the reaction Ir(acac)(CO)2* → Ir(acac)(CO)* + CO* on Ir(111) precovered with 5.6 NH per nm² (1.61 nm² cell, acac: acetylacetonate) was studied in harmonic transition-state theory on rev-vdW-DF2 (remark: this method missed its lab check on clean surfaces' barriers; the layer has a lower arrangement that the search missed; the search may have missed a lower arrangement of the layer; may be too fast, as any rise to the separated fragments isn't counted), where its log10 of the forward rate constant in s⁻¹ (200 °C) equals 5.3, its log10 of the forward rate constant in s⁻¹ (300 °C) equals 6.7, its log10 of the forward rate constant in s⁻¹ (400 °C) equals 7.7 and its log10 of the reaction probability per collision from the gas (300 °C, if the layer doesn't block it) equals 0.0.
the reaction Rh(CH2CHCHCH2)(Cp)* → Rh(Cp)* + CH2CHCHCH2* on Rh(100) was studied in harmonic transition-state theory on rev-vdW-DF2 (remark: this method missed its lab check on barriers; an adsorbate's ring lies on the surface, and has nearly left its metal; it probably has a faster way to split), where its log10 of the forward rate constant in s⁻¹ (200 °C) equals 5.8, its log10 of the forward rate constant in s⁻¹ (300 °C) equals 7.0 and its log10 of the forward rate constant in s⁻¹ (400 °C) equals 7.9.